Computed values

## amorphous gallium zinc oxide with an atomic Ga:Zn ratio of 1:1, Zn atom (bonded to 4 O; 3.92 Å from the defect) at an O vacancy (charge 0; the missing O was bonded to 2 Ga and 1 Zn; nearest metals Ga at 1.7 Å, Zn at 1.9 Å, Ga at 2.9 Å, Ga at 3.0 Å and Ga at 3.6 Å)
LAK on r2SCAN geometries results
remark: such values missed their lab check; a learned potential made the glass; includes a lasting rearrangement of the glass
⁶⁷Zn C_Q: 15.4 MHz

## low-density non-crystalline InGaZnO₄ (mass density 5.53 g/cm³), Zn atom (bonded to 4 O; 3.50 Å from the defect) at an O vacancy with one H 2.6 Å away (charge -1; as H on metal; the missing O was bonded to 2 In and 1 Zn; the metals nearest to the vacant site are In at 1.5 Å, In at 1.9 Å, Zn at 3.3 Å, Zn at 3.4 Å and Zn at 3.5 Å)
r2SCAN meta-GGA results
remark: such values missed their lab check; a learned potential made the glass; the structure isn't a minimum in HSE06; metals trap two of the electrons, and in HSE06 such forms are almost never as stable as charge +1
⁶⁷Zn C_Q: 27.9 MHz
electric-field-gradient (EFG) asymmetry η: 0.45